Simulation summary

- TlPbTeI (#160): r²SCAN+rVV10 shifted to the HSE06 gap long-wavelength index of refraction 3.10, high-frequency dielectric constant ε_∞ 9.62, real part of the complex refractive index at 589 nm 3.83, long-wavelength refractive-index anisotropy 0.099, birefringence value (Δn) at λ = 589 nm 0.239, direct optical absorption onset E_onset at 1 μm⁻¹ 1.94 eV
- Sm8CrTe13Cl (Cmc21): r²SCAN+rVV10 absolute value of eQV_zz/h at the chlorine nucleus 6.39 MHz, highest NQR transition frequency for Cl 3.51 MHz
- Nb5WMo6 (#71): DFT (r2SCAN) real part of the dielectric constant at a wavelength of 633 nm -3.2, imaginary permittivity ε″ at 633 nm 20
- marcasite-type FeP2 (Pnnm): r²SCAN + SOC energy separation of the spin-split valence bands 0.00 meV, valence-band spin-splitting coefficient α 0.00 eV Å, conduction band spin-splitting energy 0.00 meV, conduction-band spin-splitting coefficient α 0.00 eV Å
- Y2IrIn8 (P4/mmm): DFT (r2SCAN) hyperbolic spectral bandwidth Δ(ħω) 0.00 eV, average imaginary part of the interband relative permittivity (800–2500 nm) 37
- PmSc(BO3)2 (R-3): DFT (r2SCAN) effective hole mass parallel to the ab plane 1.7 mₑ, hole effective mass along c 2.6 mₑ
- YHfCo10 (#47): DFT (r2SCAN) on-site magnetic moment m_Y -0.24 μB, on-site magnetic moment m_Hf -0.37 μB
- HfCuAu (#123): DFT (r2SCAN) E_form -0.37 eV/atom